Simulation summary

compound  symmetry  method  remark  result
InGa₄AlN₆  P3m1  mBEEF  -  hole mass (harmonic mean over directions) 0.672 m_e
CuAgB₂S₄  I-4  GGA-PBEsol  -  hole mass (harmonic mean over directions) 0.742 m_e; shear modulus (Hill average) 46.43 GPa; Young's modulus (Hill average) 122.8 GPa; highest zone-centre vibration of the computed cell 648.9 cm⁻¹; energy of mixing from CuBS2 and AgBS2 in the I-42d structure 27.46 meV/atom; Poisson's ratio (Hill average) 0.323
HfPtSi  F-43m  TASK  -  hole mass (harmonic mean over directions) 0.373 m_e
Mg2Hg2ZnS5  Cm  r²SCAN  doubtful  hole mass (harmonic mean over directions) 0.482 m_e
CuCd₂AlS₄  I-4  TASK  -  hole mass (harmonic mean over directions) 0.973 m_e
ZnInAlS₄  I-4  OFR2  -  hole mass (harmonic mean over directions) 0.526 m_e
Ga₂TeSe  R3m  PBEsol+D3  doubtful: the gap is so narrow that the bands may be inverted  hole mass (harmonic mean over directions) 0.101 m_e
YSbO₄  P2₁/c  GGA-PBEsol  -  hole mass (harmonic mean over directions) 2.499 m_e; shear modulus (Hill average) 76.15 GPa; Young's modulus (Hill average) 197.2 GPa; Poisson's ratio (Hill average) 0.294; longitudinal speed of sound in a polycrystal 6.690 km/s
Rb2KTlBr4  P2/m  N12  doubtful  hole mass (harmonic mean over directions) 1.601 m_e
RaTe₂  C2/c  r²SCAN  -  hole mass (harmonic mean over directions) 1.137 m_e; highest zone-centre vibration of the computed cell 151.4 cm⁻¹
AuIrS₂  R-3m  GGA-PBEsol  -  hole mass (harmonic mean over directions) 0.587 m_e; shear modulus (Hill average) 38.76 GPa; Young's modulus (Hill average) 106.1 GPa; elastic constant C11 176.1 GPa; elastic constant C12 78.27 GPa
Li₅CuO₄  C2/m  GGA-PBEsol  doubtful  hole mass (harmonic mean over directions) 3.134 m_e
Na₂RbPS₄  I-42m  LDA  -  hole mass (harmonic mean over directions) 1.652 m_e
BaCu₂TiO₃Se  P1  GGA-PBEsol  doubtful  hole mass (harmonic mean over directions) 3.490 m_e
Al₂S₂Te  C2/m  r2SCAN+D3(BJ)  -  hole mass (harmonic mean over directions) 0.367 m_e; highest zone-centre vibration of the computed cell 480.9 cm⁻¹
Cs2Mg2Au2Se3S  Cm  GGA-PBEsol  doubtful  hole mass (harmonic mean over directions) 0.462 m_e